Simulation summary

orthorhombic MnO(SO<sub>4</sub>) (Pnma) was studied in r²SCAN+U, where its m<sub>e</sub>* (DOS) equals 2.2 m_0, its 300 K effective density of conduction-band states N<sub>C</sub> equals 8.3e+19 per cm³, its spacing of the two lowest conduction bands in the spin channel of the CBM equals 0.01 eV, its hole effective mass equals 2.4 m_0, its hole DOS effective mass equals 10 m_0 and its 300 K effective density of valence-band states N<sub>V</sub> equals 8.3e+20 per cm³.